Computed values

## hexagonal copper monoselenide in P63mc, (10-13) face
DFT-r2SCAN results
specific surface energy: 0.40 J/m²

## rhombohedral Pb2GaTaO6 in R3
DFT-r2SCAN results
ρ: 10.01 g/cc
atomisation energy per atom: 5.47 eV per atom

## tetragonal Cs16Ag8In7BrCl48 in I4/mmm
HSEsol results
total magnetic moment per atom: 0.00 Bohr magnetons per atom

## monoclinic CaHg2Cd2O4(OH)Cl in C2/m
r2SCAN+rVV10 results
V/N: 15.7 Å3/atom

## NiGa4N5 in P-4m2
DFT-r2SCAN results
largest atom-resolved magnetic moment: 1.08 Bohr magnetons
saturation magnetic polarisation Js: 0.00 T
absolute spin polarisation at the Fermi level: 0.00 %
E(lowest non-FM order) − E(FM): -92 meV per magnetic atom

## La2SiO4Te in Pbcm
DFT-r2SCAN results
enthalpy of formation: -3.24 eV per atom

## monoclinic LiCa3YMg3SeS7 in Pm
DD-r2SCANH with spin-orbit coupling results
calculated E_gap: 4.07 eV

## trigonal Cu9Sn6Sb2 in P-3m1
r2SCAN+rVV10 results
enthalpy of formation: 0.04 eV per atom

## V2Re in I4/mmm
DFT (LDA) results
modulus of rigidity (G): 133 GPa
tensile modulus: 345 GPa

## rhombohedral Ba2Pd6Si in R-3m, (20-25) face
DFT-r2SCAN results
specific surface energy: 0.97 J/m²

## monoclinic Sr4Hf5N9 in P21/m
DFT-r2SCAN results
V/N: 14.0 Å3/atom

## tetragonal LiInHf2S6 in I41/amd, (101) face
r2SCAN+rVV10 results
remark: may be polar
specific surface energy: 0.80 J/m²

## trigonal Ag2HfO3 in P31m
DFT-r2SCAN results
total magnetic moment per atom: 0.00 Bohr magnetons per atom

## orthorhombic Ti3C2N in Immm, (001) face
the study of adsorption in HSE06+D4 (starting from r2SCAN's structures) results
HSE06-D4 Ead of H: -0.20 eV
HSE06-D4 Ead of Cl: -0.89 eV
HSE06-D4 adsorption energy of H relative to that of Cl: 0.69 eV

## chalcopyrite lithium indium telluride
DFT-r2SCAN results
compression modulus: 26 GPa

## cubic RbNa2 in Fd-3m
DFT-r2SCAN results
ρ: 1.36 g/cc
energy relative to the most stable decomposition products: 4 meV atom⁻¹
atomisation energy per atom: 0.96 eV per atom
density of states at the Fermi level: 0.57 per eV per atom

## InBF4 in Pnma
DFT-HSE06 results
calculated E_gap: 5.26 eV

## tetragonal Ba4CuAgBi2 in P4/mmm, neutral vacant silver site
r2SCAN+rVV10 results
change in net spin moment caused by a single vacancy: 0.00 Bohr magnetons

## hexagonal barium magnesium orthosilicate in P63
DFT-r2SCAN results
compression modulus: 78 GPa

## tetragonal Cr4ReB3 in I4/mcm
DFT-r2SCAN results
enthalpy of formation: -0.21 eV per atom

## tetragonal CeAl4 in I4/mmm
DFT-PBEsol results
modulus of rigidity (G): 33 GPa
tensile modulus: 86 GPa

## BaLa3Cu4O12 in Im-3
DFT-r2SCAN results
compression modulus: 166 GPa

## cubic Ru2ZrAl in Fm-3m
DFT-r2SCAN results
total magnetic moment per atom: 0.00 Bohr magnetons per atom

## trigonal Hf2AsN2 in P-3m1
DFT-r2SCAN results
calculated E_gap: 0.00 eV

## monoclinic CuMn2AlO6 in C2/c
r2SCAN+U results
V/N: 10.8 Å3/atom

## orthorhombic Be2PN3 in Cmc21
DFT-r2SCAN results
enthalpy of formation: -1.17 eV per atom

## PbBe2Si2O7 in Pmn21
DFT-r2SCAN results
V/N: 10.9 Å3/atom

## SiO2 in I-42d
r2SCAN+rVV10 results
enthalpy of formation: -3.04 eV per atom
expt.: SiO2 (phase not stated): formation enthalpy -910.7 kJ/mol (298 K)

## monoclinic Li3Cd2SbO6 in C2/m
DFT-r2SCAN results
modulus of rigidity (G): 39 GPa
tensile modulus: 102 GPa

## monoclinic Mg3Cr2F12 in P21/c
DFT-r2SCAN results
modulus of rigidity (G): 42 GPa
tensile modulus: 106 GPa

## Na2FeO4 in Cmcm, (111) surface
r2SCAN+U+rVV10 results
specific surface energy: 0.45 J/m²

## orthorhombic WNi5Cu3 in Pmmn
DFT-r2SCAN results
enthalpy of formation: -0.01 eV per atom